1. MnP-type PdSi [Pnma], (1 0 0)-oriented surface, t_film = 11.1 Å: DFT (PBE) density of states within about 0.2 eV of the Fermi level 0.369 states/eV per atom
2. C2N3Ti5 [C2/m], (1 0 0)-oriented surface, t_film = 8.7 Å: DFT (PBEsol) density of states within about 0.2 eV of the Fermi level 0.493 states/eV per atom
3. CuSe2 [Pnnm], (010) surface, 6.1 Å film: DFT (PBE) density of states within about 0.2 eV of the Fermi level 0.512 states/eV per atom
4. full-Heusler MnNi2Sn, (1 1 0)-oriented surface, t_film = 6.3 Å: DFT (PBEsol) density of states within about 0.2 eV of the Fermi level 0.619 states/eV per atom, spin polarisation near the Fermi level -12.12 %, largest spin moment on one atom 3.769 μB
5. Sm [R-3m]: WC density of states within about 0.2 eV of the Fermi level 7.738 states/eV per atom, mean Fermi velocity 0.608 10⁵ m/s, spin polarisation near the Fermi level 84.88 %, largest spin moment on one atom 5.896 μB [lab value: ordered moment 0.1 μB (rhombohedral, for Sm)]
6. B2 RuTi, (1 1 0)-oriented surface, t_film = 8.6 Å: BLYP density of states within about 0.2 eV of the Fermi level 0.773 states/eV per atom
7. MnPSe3 [C2/m], sheet, 1L: DFT-LDA density of states within about 0.2 eV of the Fermi level 0.346 states/eV per atom, spin polarisation near the Fermi level 39.95 %, largest spin moment on one atom 4.474 μB
8. intermetallic ScTaFe [Fmmm], (1 1 0)-oriented surface, t_film = 4.5 Å: DFT (PBE) (remark: doubtful) density of states within about 0.2 eV of the Fermi level 1.120 states/eV per atom
9. β-SiZr, (0 1 0)-oriented surface, t_film = 14.8 Å: DFT (PBEsol) density of states within about 0.2 eV of the Fermi level 0.707 states/eV per atom
10. fcc Cu: r2SCAN meta-GGA density of states within about 0.2 eV of the Fermi level 0.283 states/eV per atom, mean Fermi velocity 11.44 10⁵ m/s
11. zirconium nitride (ZrN), (10-10) film, slab thickness of about 8 Å: DFT (PBE) density of states within about 0.2 eV of the Fermi level 0.396 states/eV per atom
12. GeNiSi [F-43m], (110) surface, 7.8 Å film: DFT (PBE) density of states within about 0.2 eV of the Fermi level 0.282 states/eV per atom
13. tungsten hafnium oxide (WHfO4) [Pmmm], (1 0 0)-oriented surface, t_film = 7.6 Å: DFT (PBE) density of states within about 0.2 eV of the Fermi level 0.286 states/eV per atom
14. intermetallic NaIn2 [P6/mmm], (10-11)-oriented surface, t_film = 13.8 Å: r2SCAN meta-GGA density of states within about 0.2 eV of the Fermi level 0.415 states/eV per atom
15. tin copper sulfide (SnCuS2) [P4mm]: DFT-LDA (remark: doubtful: the k-mesh, or the interpolation on it, may be too coarse) density of states within about 0.2 eV of the Fermi level 0.387 states/eV per atom
16. intermetallic NbW [Cmmm], (0 1 0)-oriented surface, t_film = 11.4 Å: r2SCAN meta-GGA density of states within about 0.2 eV of the Fermi level 0.846 states/eV per atom
17. barium nickel arsenide (BaNi2As2) [C2/m]: DFT (PBE) density of states within about 0.2 eV of the Fermi level 0.739 states/eV per atom
18. intermetallic YIn3, (111) film, slab thickness of about 10 Å: DFT (PBE) (remark: doubtful) density of states within about 0.2 eV of the Fermi level 0.483 states/eV per atom
19. ZrTa2C3 [P-3m1], (11-20) surface, 9.6 Å film: r²SCAN+SOC density of states within about 0.2 eV of the Fermi level 0.341 states/eV per atom
20. niobium tin sulfide (NbSnS4) [P2/m], sheet, 2L: DFT-LDA density of states within about 0.2 eV of the Fermi level 0.421 states/eV per atom
21. rocksalt BiLu, (0 0 1)-oriented surface, t_film = 15.5 Å: DFT (PBE) density of states within about 0.2 eV of the Fermi level 0.131 states/eV per atom
22. cobalt tungsten phosphide (CoWP) [Pnma], (0 0 1)-oriented surface, t_film = 6.7 Å: r²SCAN+rVV10 density of states within about 0.2 eV of the Fermi level 0.611 states/eV per atom
23. intermetallic NaTh3 [Pm-3m], (1 1 1)-oriented surface, t_film = 14.3 Å: r2SCAN meta-GGA (remark: doubtful) density of states within about 0.2 eV of the Fermi level 1.294 states/eV per atom
24. tungsten vanadium oxide (WVO4) [Cmmm], (1 0 0)-oriented surface, t_film = 6.6 Å: DFT (PBE) density of states within about 0.2 eV of the Fermi level 0.296 states/eV per atom, spin polarisation near the Fermi level 48.36 %, largest spin moment on one atom 1.364 μB